Compound	Symmetry	Theory	Remark	Energy relative to the Cmcm phase [meV/atom]
ZrSi2	P6/mmm	LDA (VWN)	doubtful: it includes the strain energy of another functional's geometry	370.6